Computed values

Bi3 Ge2 Sb3 Se12 Sn1, sheet by PBEsol (remark: doubtful: the cell and its end members may not have kept one structure) => enthalpy of mixing from the two-dimensional end members GeBiSbSe₄ and SnBiSbSe₄ of the same structure type -1.494 meV atom⁻¹